DFT results

Task: estimate the r2SCAN result for the (100) face of La3Ir intermetallic (Pnma, orthorhombic) (11.0 Å thick).
Answer: work function 2.89 eV

Task: estimate the PBEsol result for a neutral Ge vacancy defect (Vac_Ge) (site 2 of 2) in SnGe5N8 (I-4, tetragonal) (supercell of 28 atoms).
Answer: net spin moment of the cell 4.001 μB and largest spin moment on one atom 0.451 μB

Task: estimate the r2SCAN result for LaRu2Ga2 intermetallic (I4/mmm, tetragonal).
Answer: lattice constant a 4.468 Å and lattice constant c 9.433 Å

Task: estimate the PBEsol result for Hf5Fe4Al intermetallic (P4/mmm, tetragonal).
Answer: bulk modulus 162 GPa

Q: What does LDA give for Sc10Sb3As5Se2 (Pm)?
A: The density of states within about 0.4 eV of the Fermi level is 0.310 states/eV per atom.

Task: estimate the PBEsol result for the (10-10) face of La6IrSn2 intermetallic (P-62m, hexagonal) (7.3 Å thick).
Answer: work function 2.86 eV

Task: estimate the HSE06 result for the (001) face of Ni4Al intermetallic (Imma, orthorhombic) (11.9 Å thick) (remark: doubtful: it includes the strain energy of another functional's geometry).
Answer: surface energy 1.75 J/m2

Q: What does r2SCAN give for Bi8O8TeS3 (C2/m)?
A: The mean distance from S to its 20 nearest neighbours is 3.544 Å and the mean distance from Te to its 20 nearest neighbours is 3.588 Å.

Task: estimate the r2SCAN result for the (11-20) face of magnesium yttrium copper germanide Mg2YCu2Ge2 (R-3m, rhombohedral) (4.2 Å thick).
Answer: density of states within about 0.2 eV of the Fermi level 0.538 states/eV per atom

Q: What does HSE06 give for the zinc cadmium selenide ZnCd4Se5 (I-4, tetragonal)?
A: The median energy of the optical transitions is 6.169 eV.

Q: What does MACE-MPA-0 (machine-learned potential) give for Ti6MoCo5 (Cmmm) (remark: without LO-TO splitting)?
A: The top optical phonon is 327 cm-1.

Task: estimate the HSE06 result for the (11-20) surface of MgCd4S2Te3 (R3m) (6.6 Å film).
Answer: electron affinity 3.57 eV

Q: What does r2SCAN give for Fe5Co2Rh intermetallic (I4/mmm, tetragonal)?
A: The computed band gap is 0.00 eV.

Task: estimate the HSE06 result for a slab cut parallel to the (101) plane of Mn3N2 (manganese(II) nitride) (ca. 11 Å thick, outermost manganese exchanged for cobalt) (remark: doubtful).
Answer: work function 4.43 eV

Q: What does r2SCAN give for As on the Si site (As_Si) (site 1 of 3) in manganese silicide Mn11Si5 (Pm-3m, cubic) (sublattice concentration 1/10) (remark: doubtful)?
A: The density of states within about 0.4 eV of the Fermi level is 0.570 states/eV per atom, the spin polarisation near the Fermi level is 33.91 %, the net spin moment of the cell is 10.95 μB and the largest spin moment on one atom is 2.862 μB.

Q: What does LDA give for the (110) face of RhPt4 intermetallic (I4/m, tetragonal) (4.4 Å thick)?
A: The density of states within about 0.2 eV of the Fermi level is 2.256 states/eV per atom.